First-principles data

## reaction chain-C6* → 2 CCC* on Si-terminated C54-TiSi2(111), chain-C6: a chain of bare carbon atoms
harmonic transition-state theory on optB88-vdW//rev-vdW-DF2 results
remark: the same calculation in rev-vdW-DF2 missed its lab check on barriers; the surface itself rearranges; a much lower path may exist
log10 of the forward rate constant in s⁻¹ at 200 °C: -3.9
log10 of the forward rate constant in s⁻¹ at 300 °C: -0.8
log10 of the forward rate constant in s⁻¹ at 400 °C: 1.5
log10 of the backward rate constant in site⁻¹ s⁻¹ at 300 °C and unit coverages: -1.6